Simulation summary

Within LC-ωPBE-D3(BJ)/SMD//B3LYP-D4, the aqueous oxidation of the Si-H bond of Si-H on the dimer of a nine-atom cage cut from Si(100) and capped with H (a cluster model of silicon) by ClO⁻ (3 further explicit waters, etchant at 1 mol/L, multistep oxidation) (remark: this method missed its lab check; only the oxidant's O transfer was searched, and its Cl transfer may be much faster) is found to have a Gibbs energy barrier at 25 °C (largest rise from the reactants or any minimum reached first) of 115.5 kJ/mol and a log10 of the Eyring rate per bond in s⁻¹ (25 °C, 1 mol/L of etchant) of -7.5.
Within DD-PBE0 on HSE06 geometries, Sc at the Hf position complexed with C at the O position in hafnium zirconium oxide (HfZrO4) in Pc (polar orthorhombic phase, Hf and Zr in alternate (001) planes, charge 0, spin 1/2, on the O site with 2 Hf and 1 Zr at a mean 2.11 Å, about C1 symmetry, nucleus: O with 2 Hf at 2.10 to 2.22 Å and 2 Zr at 2.12 to 2.34 Å, 4.64 Å from the atom with the most spin) (remark: this charge is never the stable one) is found to have an isotropic ¹⁷O hyperfine coupling a of -6.30 MHz, an axial ¹⁷O hyperfine coupling b (A∥ = a + 2b) of -1.40 MHz, a quadrupole coupling eQVzz/h of ¹⁷O of -1.31 MHz and a net spin on the atom (in its Voronoi cell) of 0.009 electrons.
The reaction CH2* → CH* + H* (decomposition of an adsorbed fragment; the group's H moves to a surface Ge atom that is bonded to its site) bridging neighbouring atoms of two dimers in one row (Si and Si) on otherwise clean Si0.5Ge0.5(001)-(2×1) coherently strained to Si (−2.0% strain) (2.36 nm² cell) was studied in r2SCAN+rVV10 (remark: a state with two lone dangling bonds may have a lower, spin-polarized form; may include a dimer's change of tilt; one random arrangement of the alloy; other bonds change too; the path was followed in a higher electronic state), where its zero-point correction to the reaction energy equals -0.13 eV.
An In atom (bonded to 4 O; to 5 O without the defect; 2.52 Å from the defect) at an O vacancy (charge +2; the missing O was bonded to 1 In and 3 Zn; nearest metals Zn at 1.9 Å, Zn at 2.3 Å, Zn at 2.4 Å, In at 2.5 Å and In at 3.3 Å) in amorphous In-Zn-O with In:Zn = 2:1 was studied in r2SCAN meta-GGA (remark: not checked against measurements; a learned potential made the glass; without the cell's charged background, about 0.2 eV higher per unit of positive charge; with the core hole its sign may differ), where its initial-state In 1s binding-energy shift (relative to its element's mean in the defect-free film) equals 0.40 eV and its initial-state In 1s binding-energy shift (relative to the same atom without the defect) equals 0.27 eV.
Within CCSD(T) with measured sublimation enthalpies, the reaction Pt(MeCp)(CH3)3(g) + 3/8 CH3OH(g) → Pt(s) + cyclo[C(CH2)CHCHCHCH](g) + 3/2 C2H2(g) + 3/8 CO(g) + 17/4 H2(g) is found to have a reaction enthalpy at 298 K of 4.24 eV.
a single Ga adatom on bare β-Si3N4(0001) was studied in transition-state theory on HSE06//r2SCAN+rVV10 (remark: the same calculation in r2SCAN+rVV10 missed its lab check on barriers; the adatom is metastable, as it's lower once it enters or rearranges the surface; the surface is metastable, as it has a lower form; the prefactor is assumed, and may be tenfold off), where its rate per path of hopping in the easiest direction (25 °C) equals 0.11 s⁻¹, its rate per path of hopping in the easiest direction (100 °C) equals 79 s⁻¹, its rate per path of hopping in the easiest direction (250 °C) equals 160000 s⁻¹ and its rate per path of hopping in the easiest direction (400 °C) equals 1.1e+07 s⁻¹.
gaseous CoH2 (name: cobalt dihydride) was studied in G0W0@ωB97X-D3(BJ)//ωB97X-D3(BJ) (remark: not checked against measurements), where its binding energy of occupied level 1 (counted from the highest, with levels of like energy grouped) equals 10.1 eV, its binding energy of occupied level 2 (counted from the highest, with levels of like energy grouped) equals 11.6 eV, its binding energy of occupied level 3 (counted from the highest, with levels of like energy grouped) equals 12.0 eV, its binding energy of occupied level 4 (counted from the highest, with levels of like energy grouped) equals 12.6 eV, its binding energy of occupied level 5 (counted from the highest, with levels of like energy grouped) equals 14.1 eV and its binding energy of occupied level 6 (counted from the highest, with levels of like energy grouped) equals 15.1 eV.
An O-site vacancy complexed with F at the O position in zircon-type HfSiO4 (charge -2, spin 1/2, about Cs symmetry, nucleus: O with 1 Si at 1.64 Å and 2 Hf at 2.05 to 2.32 Å, 2.32 Å from the atom with the most spin, mean of 2 alike) was studied in PBEsol on HSE06 geometries, where its isotropic ¹⁷O hyperfine coupling a equals -1.95 MHz, its axial ¹⁷O hyperfine coupling b (A∥ = a + 2b) equals -2.74 MHz, its quadrupole coupling eQVzz/h of ¹⁷O equals -3.00 MHz and its net spin on the atom (in its Voronoi cell) equals 0.024 electrons.